DFT results

Q: What does r2SCAN+rVV10 give for MoO2Cl2 adsorbed on a full inhibitor layer of CF3COOH (bound by CF3COOH → C2OF3* + O* + ½ H2; 3.9 per nm²), less one molecule per cell, on Mo(110) (clean surface) (1.54 nm² cell)?
A: The shortest O–Mo distance between the molecule and the surface (O in the molecule, Mo in the surface) is 2.08 Å, the vertical position of the precursor's Mo atom relative to the topmost non-hydrogen atom of the unperturbed layer, positive above is -1.5 Å and the Q_Bader(adsorbate) is -1.18 e.